First-principles data

Crystal, Symmetry, Theory, Result
Y2RhB10, Pbam, r²SCAN, nearest-neighbour B–B distance 1.65 Å; minimum Rh–B interatomic distance 2.19 Å; minimum Y–B interatomic distance 2.86 Å
Ba4AuBi2 intermetallic, R-3m, r2SCAN+rVV10, number of electrons in occupied 6p states per Bi atom 4.8; DOS-weighted average of E − EF over occupied Bi 6p states -2.13 eV
Sc2NiRh intermetallic, P4/mmm, r²SCAN, unscreened free-electron (Drude) plasma energy 5.25 eV; unscreened plasma energy (minimum over polarisation directions) 4.65 eV; lowest volume plasmon energy Ep 12.73 eV; −Re(ε)/Im(ε) at a wavelength of 633 nm 0.46; absorptance averaged over the solar spectrum in the opaque limit 41 %; visible transmittance T_vis at a film thickness of 10 nm 51 %
Pd2Pt5In, Pbam, r²SCAN, mean Pd Bader volume 14.4 Å3; mean Pt Bader volume 16.6 Å3; mean In Bader volume 13.0 Å3